{"compound": "NPd₉Te₁₇", "space_group": "R3m, rhombohedral", "method": "r²SCAN", "density of states N(E) averaged over approximately EF ± 0.4 eV [states/eV per atom]": 0.466}
{"compound": "Cr₂V", "space_group": "Fd-3m, cubic", "method": "r²SCAN", "density of states N(E) averaged over approximately EF ± 0.4 eV [states/eV per atom]": 1.144}
{"compound": "epsilon-NTi₂", "method": "SCAN+rVV10", "density of states N(E) averaged over approximately EF ± 0.4 eV [states/eV per atom]": 0.469}
{"compound": "LaPtAs", "space_group": "P63/mmc", "system": "P substituting for As, 1 in 12", "method": "HSE", "density of states N(E) averaged over approximately EF ± 0.4 eV [states/eV per atom]": 0.234}